With r²SCAN, we obtain for a Ge2 W1(100) slab [I4/mmm] (d$_{slab}$ = 5.0 Å) a specific surface energy of 1.79 J/m².

With PET-OMAD-S (machine-learned potential), we obtain for a zincblende GaN(110) slab [F-43m] (d$_{slab}$ = 6.4 Å) a specific surface energy of 1.86 J/m².

With DFT-LDA, we obtain for an Al1 Co1 Cu1(110) slab [F-43m] (d$_{slab}$ = 3.9 Å) (remark: doubtful: it includes the strain energy of another functional's geometry) a specific surface energy of 1.58 J/m².

With GGA-PBEsol, we obtain for Hf1 N1 [P6$_3$/mmc] a ΔH$_f$ of -1.95 eV per atom. When Hf1 N1 (B1, Fm-3m) is measured, the formation enthalpy is -88.2 kcal/mol (298 K).

With PBEsol+D3, we obtain for the (001) surface of NaAsF6 [Fm-3m] (8.1 Å film) a specific surface energy of 0.16 J/m².

With AM05, we obtain for a zincblende Si$_{0.5}$Ge$_{0.5}$(110) slab [F-43m] (9.8 Å layer with hydrogen surface passivation) a valence band maximum below the vacuum level of 4.42 eV.

With HSE03, we obtain for zinc-blende AlAs [F-43m] a theoretical E$_g$ of 1.99 eV. Measurements on AlAs (F-43m) find a band gap of 2.15 eV (zincblende, 298 K).

With rigid-ion Morse (force field), we obtain for the (010) surface of ZrO2 [Pca21] (15.3 Å film) a specific surface energy of 2.89 J/m². When ZrO2 (monoclinic, P21/c) is measured, the mean surface energy is 3.4 J/m² (surface enthalpy, anhydrous surface, averaged over facets, calorimetry on nanoparticles).

With GGA-PBE, we obtain for an Au1 In1 Sb2(11-20) slab [R3m] (d$_{slab}$ = 6.8 Å) an average nearest-neighbor distance of 2.717 Å, a slab thickness d between the centres of the outermost atoms of 5.530 Å and a minimum interatomic distance of 2.638 Å.

With MACE-MPA-0 (machine-learned potential), we obtain for a sheet of 4Hb-TaSe2 [P63/mmc] (1 layer) (remark: doubtful: it includes the strain energy of another functional's geometry) a ΔH$_f$ of -0.79 eV per atom.

Calculations on Li$_\text{Co}$ (q = 0) in Co1 Li1 N2 Sr2 [P4$_2$/mnm] (24-atom cell, μ$_i$ = μ$_i$(pure element)) with DFT-LDA (remark: doubtful: it includes the strain energy of another functional's geometry) yield an E$_{form}$ of -0.27 eV.

With r²SCAN, we obtain for a neutral Cu vacancy in hcp Cu [P63/mmc] (36-atom cell) a mean density of states in a window of roughly ±0.4 eV centred on E$_F$ of 0.291 states/eV per atom.

With GGA-PBE, we obtain for As$_\text{In}$ (q = 0) in ordered In$_{0.5}$Al$_{0.5}$As$_{0.5}$Sb$_{0.5}$ [Pmm2] (32-atom supercell) an average outward breathing displacement of the defect's nearest neighbours of -0.022 Å and a largest host-atom relaxation distance of 0.089 Å.

Calculations on Va$_\text{K}$ (q = 0) in K1 Mn1 O2 [Pnma] (32-atom supercell) with rSCAN yield a total magnetic moment per cell of 1 Bohr magnetons and a highest spin magnetic moment among all atomic sites of 3.624 Bohr magnetons.

Calculations on the (110) surface of zinc-blende GaAs [F-43m] (8.0 Å film) with PBE+D3(BJ) yield a valence band maximum below the vacuum level of 4.91 eV. In experiments on the (110) surface of GaAs (F-43m), the ionisation energy is 5.5 eV (zinc blende, single crystal, (110) face, cleaved in UHV).

With GGA-PBE, we obtain for Cd2 Hg1 S2 Se1 [P3m1] a second-order elastic constant C$_{33}$ of 81.93 GPa and a second-order elastic constant C$_{44}$ of 13.81 GPa.